First-principles data

According to transition-state theory on r2SCAN+rVV10, the reaction O-H* + RuCp2 → O-Ru(C5H5)* + CpH (RuCp2 = bis(cyclopentadienyl)ruthenium) on m-HfO2(-111) with surface hydroxyls present as bridging OH (2.3 nm⁻²) and terminal OH (2.3 nm⁻²) (10 Pa gas pressure, 1.31 nm² cell) (remark: this method missed its lab check on sticking probabilities; the reference surface relaxed to a lower form) has an activation energy of the reaction from the adsorbed state, from the local Arrhenius slope at 250 °C of 1.90 eV, a log10 of the prefactor of the reaction from the adsorbed state in s⁻¹ at 250 °C of 12.1, a log10 of the rate constant from the adsorbed state in s⁻¹ at 250 °C of -6.2, a log10 of the reverse rate constant in s⁻¹ at 250 °C of 8.7 and a log10 of the reaction probability per impingement at T = 250 °C of -15.5.